DFT results

Rb3SeO4H (#215), on the lattice of Cs3SeO4H by DFT (r2SCAN) -> ε(0) 9.9